Computed values

Crystal  Symmetry  Theory  Calculated bandgap [eV]
RbSr10PbSb9  Iba2, #45  hybrid DFT (HSE06)  0.62